First-principles data

compound, symmetry, case, method, computed VBM–CBM gap [eV], experimental value
SrBaBr2, "R-3m, No. 166", on the lattice of SrCaBr2, r2SCAN, 0.00, -
CaSr3Zn2, "P4mm, No. 99", on the lattice of BaSr3Zn2, BEEF-vdW, 0.00, -
TiRuCN, P-3m1, -, HSE12, 0.00, -
SrPdZn4, "F-43m, No. 216", on the lattice of SrPdAu4, HISS+SOC, 0.00, -
CoGa2, "P4/mmm, No. 123", "+2% biaxial strain in the (110) plane, other dimensions held", rev-vdW-DF2, 0.00, -
LiYPdSi, F-43m, -, TASK, 0.71, -
AlClBrI, "P2_1/m, No. 11", -, rVV10, 2.90, -
KAgCl2, "C2/m, No. 12", -, HSE06, 5.01, -
ScAlN2, "P-4m2, No. 115", +1% biaxial strain in the (110) plane, DD-RSH-CAM, 3.90, -
Pd3In, "Pm-3m, No. 221", "+1.5% biaxial strain in the (111) plane, other dimensions held", r2SCAN+SOC, 0.00, -
SnPtO4, I41md, -, AM05, 0.70, -
Hg3S2Te, "P3m1, No. 156", on the lattice of Cd3S2Te, optB88-vdW+U, 0.00, -
Hg5Se2Te3, "R3m, No. 160", -, SCAN0, 0.00, -
MgScNi, "I4mm, No. 107", -, optPBE-vdW, 0.00, -
AlP, "P4_2/mnm, No. 136", -3% biaxial strain in the (100) plane, GW (G0W0@PBE), 2.49, unstrained AlP (F-43m): band gap = 2.45 eV (300 K)
Zn2Ge2PAs3, C2, -, HSE06, 1.37, -